DFT results

At the r2SCAN meta-GGA level, a neutral O vacancy in CaSc4Al6O16 in C2/m shows a change of the net moment by a vacancy of 0.00 μB.
At the r2SCAN meta-GGA level, Wadsley–Roth Nb9O21(PO4) in I-4 shows a density of 4.48 g/cm³, an energy above competing phases of -8 meV/atom and a cohesive energy of 6.64 eV/atom.
At the r²SCAN+rVV10 level, a (11-26)-oriented ordered Mg0.5Cd0.5S surface in R-3m shows a surface energy of 0.83 J/m2.
According to r2SCAN meta-GGA, HfAl8C7 in R-3m has a formation energy of -0.33 eV/atom.